First-principles data

RPBE + dilute-defect thermodynamics run on Ru2Al3 in I4/mmm, 0.2 at.% Ru-rich (remark: the same calculation in r2SCAN missed its lab check on diffusion in compounds; a lower path may exist; uses lower magnetic states in which it wasn't relaxed) finished: in-plane (basal) effective diffusion activation energy for interstitial Ru at 300 °C, sum of formation and migration energies = 4.93 eV